Calculated properties

NbI₂Br₂ in Immm was studied in r²SCAN+rVV10, where its E_form equals -0.83 eV/atom.